Compound	Space group	Case	Functional	Remark	Result
Co4 Ga3 Sn1	R-3m	neutral Co vacancy defect (next to 6 Co, 7 Ga and 1 Sn), 32-atom host supercell, chemical potentials taken from the elemental phases	PBEsol	-	formation energy E<sub>f</sub> 0.18 eV
Al2 Ca1 S2 Se2	Cccm	neutral interstitial Al, 56-atom supercell	r²SCAN	-	maximum host-atom displacement Δr<sub>max</sub> 0.111 Å
Co5 Ir1	Cm	-	HSE06	doubtful: it includes the strain energy of another functional's geometry	formation enthalpy -0.01 eV per atom
cadmium orthostannate(010) surface	Pbam	9.9 Å thick film	r²SCAN+rVV10	-	surface energy per unit area 1.30 J/m^2
Hg1 S2 Zn1(100) surface	Pmn2<sub>1</sub>	9.8 Å thick film	HSE06	-	average distance from each atom to its closest neighbor 2.358 Å; film thickness measured between the outermost atomic centers 8.493 Å; smallest interatomic separation 2.269 Å
SrPbZr2Se6	Pmn21	-	SevenNet-l3i5 (machine-learned potential)	-	atomic volume 26.7 A^3/atom
Mg1 O7 Zn6	R3m	-	PBEsol	-	B<sub>0</sub> 141 GPa
TiPtSi2	Pmn21	(100) surface, 10.0 Å film	MS-B86bl	-	work function Φ 4.23 eV
LaH2Cl	R-3m	sheet, 3 layers	HISS	-	m<sub>e</sub>* 1.25 m_e
Al1 Au2 Mn1	P4/mmm	neutral Au vacancy defect, 32-atom supercell	HSE12s	not the ground state	electronic DOS in a window of about ±0.4 eV centered on the Fermi energy 0.282 states/eV per atom; spin polarisation near the Fermi level -16.37 %; total spin moment m<sub>s</sub> of the cell 36.08 μ_B; largest local spin magnetic moment μ<sub>spin</sub> 4.578 μ_B
Pb3 Se1 Sn2 Te4	Cm	neutral Se-on-Sn antisite (site 2 of 2), 30-atom supercell	HSE06@PBE	-	theoretical largest energy gap near the Fermi level 0.536 eV; theoretical HOMO-LUMO gap 0.536 eV
At3 La1	Cmcm	nanosheet, 1L	r²SCAN+D3(BJ)	-	hole eff. mass (directional harmonic avg.) 0.418 m_e